Simulation summary

AuBNBr in P3m1 (on the lattice of AuBNCl) was studied in r2SCAN, where its average Fermi velocity equals 2.049 10⁵ m/s.
Within PBE, NNb in Fm-3m (at 5 GPa) is found to have an average Fermi velocity of 8.763 10⁵ m/s.
Within PBEsol, GeSiTi2 in C2/m (sheared by +5.4% between the [001] and [010] axes) (remark: doubtful) is found to have an average Fermi velocity of 3.645 10⁵ m/s.
AgNi in R-3m was studied in PBE, where its average Fermi velocity equals 2.836 10⁵ m/s and its energy difference ΔE with respect to the Cmmm phase equals -39.70 meV/atom.